First-principles data

wurtzite gallium mononitride, scandium-lithium pair (Sc(Ga)–Li(Ga)), net spin 3 μB at charge +1 and 2 μB at charge 0
functional: HISS
remark: the same atoms are lower as another defect; the spin is unsure; such values missed their lab check
spectral width of the emission at T = 0 K (e⁻ capture, initial q = +1): 0.47 eV

indium gallium zinc oxide (#10), oxygen-tungsten pair (O(i)–W(In)), with its cations ordered, on the In site with 6 O neighbours at a mean 2.19 Å, net spin 0 μB at charge +1 and 1 μB at charge 0, in a metastable form at charge +1
functional: HSE06 hybrid DFT
remark: such values missed their lab check
FWHM at 0 K of the luminescence from hole capture by a centre of charge 0: 0.47 eV

baddeleyite-type hafnium dioxide, niobium-indium pair (Nb(Hf)–In(Hf)), net spin 0 μB at charge 0 and 1 μB at charge -1
functional: DD-r2SCAN
remark: such values missed their lab check
spectral width of the emission at T = 0 K (e⁻ capture, initial q = 0): 0.59 eV

rutile tin(IV) oxide, chromium substitutional on tin (Cr(Sn)), net spin 2 μB at charge 0 and 3 μB at charge -1
functional: DD-r2SCAN
remark: such values missed their lab check
spectral width of the emission at T = 0 K (e⁻ capture, initial q = 0): 0.60 eV
FWHM at 0 K of the luminescence from hole capture by a centre of charge -1: 0.57 eV

rock-salt magnesium monoxide, osmium substitutional on magnesium (Os(Mg)), net spin 1 μB at charge +1 and 0 μB at charge 0
functional: HSE06 hybrid DFT
remark: such values missed their lab check
spectral width of the emission at T = 0 K (e⁻ capture, initial q = +1): 0.74 eV

beta-trisilicon tetranitride, silicon-magnesium pair (Si(N)–Mg(Si)), on the N site with 3 Si neighbours at a mean 1.74 Å, net spin 1 μB at charge +2 and 0 μB at charge +1, in a metastable form at charge +1
functional: DD-r2SCAN
remark: it has rearranged away from the named sites; a lower electronic state was found; such values missed their lab check
spectral width of the emission at T = 0 K (e⁻ capture, initial q = +2): 0.49 eV
FWHM at 0 K of the luminescence from hole capture by a centre of charge +1: 0.55 eV

c-indium sesquioxide, selenium substitutional on oxygen (Se(O)), net spin 1 μB at charge +1 and 0 μB at charge 0
functional: HSE06 hybrid DFT
remark: one charge is never the lowest (negative U); the host also self-traps holes; such values missed their lab check
FWHM at 0 K of the luminescence from hole capture by a centre of charge 0: 0.35 eV

w-aluminium nitride, lithium substitutional on aluminum (Li(Al)), net spin 2 μB at charge 0 and 1 μB at charge -1
functional: HISS
remark: such values missed their lab check
spectral width of the emission at T = 0 K (e⁻ capture, initial q = 0): 0.60 eV

beta-gallia, vacancy-calcium pair (V(Ga)–Ca(Ga)), on the Ga site with 4 O neighbours at a mean 1.84 Å and the Ga site with 6 O neighbours at a mean 2.00 Å, net spin 1 μB at charge -1 and 0 μB at charge -2
functional: HISS
remark: one charge is never the lowest (negative U); the host also self-traps holes; such values missed their lab check
FWHM at 0 K of the luminescence from hole capture by a centre of charge -2: 0.62 eV

hexagonal La2O3 (P-3m1), vanadium (V, which isn't a vacancy) on La's site, net spin 3 μB at charge -1 and 4 μB at charge -2, in a metastable form at charge -1
functional: DD-r2SCAN
remark: it has rearranged away from the named sites; the host also self-traps holes; such values missed their lab check
FWHM at 0 K of the luminescence from hole capture by a centre of charge -2: 0.52 eV

BN (F-43m), Cu on B's site, net spin 1 μB at charge -1 and 0 μB at charge -2
functional: HSE06 hybrid DFT
remark: such values missed their lab check
spectral width of the emission at T = 0 K (e⁻ capture, initial q = -1): 0.55 eV
FWHM at 0 K of the luminescence from hole capture by a centre of charge -2: 0.55 eV

C (Fd-3m), Ge on C's site next to interstitial H, net spin 0 μB at charge +1 and 1 μB at charge 0
functional: HSE06 hybrid DFT
remark: it has rearranged away from the named sites; the pair isn't bound at some charges; such values missed their lab check
spectral width of the emission at T = 0 K (e⁻ capture, initial q = +1): 0.66 eV
FWHM at 0 K of the luminescence from hole capture by a centre of charge 0: 0.18 eV

ordered Hf0.5Zr0.5O2 (#7), hydrogen-vacancy pair (H(i)–V(O)), on the O site with 2 Hf + 1 Zr neighbours at a mean 2.11 Å, net spin 1 μB at charge +2 and 0 μB at charge +1, in a metastable form at charge +1
functional: DD-r2SCAN
remark: one charge is never the lowest (negative U); the pair isn't bound at some charges; such values missed their lab check
spectral width of the emission at T = 0 K (e⁻ capture, initial q = +2): 0.45 eV

zinc-blende aluminium arsenide, oxygen substitutional on arsenic (O(As)), net spin 0 μB at charge +1 and 1 μB at charge 0
functional: r2SCAN meta-GGA
remark: such values missed their lab check
spectral width of the emission at T = 0 K (e⁻ capture, initial q = +1): 0.14 eV
FWHM at 0 K of the luminescence from hole capture by a centre of charge 0: 0.26 eV

monoclinic zirconium oxide, arsenic substitutional on zirconium (As(Zr)), net spin 0 μB at charge +1 and 1 μB at charge 0
functional: DD-r2SCAN
remark: one charge is never the lowest (negative U); one vibration describes it poorly; the host also self-traps holes; such values missed their lab check
FWHM at 0 K of the luminescence from hole capture by a centre of charge 0: 0.47 eV

cubic gallium monophosphide, native phosphorus interstitial (P(i)), net spin 1 μB at charge 0 and 0 μB at charge -1
functional: r2SCAN meta-GGA
remark: such values missed their lab check
FWHM at 0 K of the luminescence from hole capture by a centre of charge -1: 0.12 eV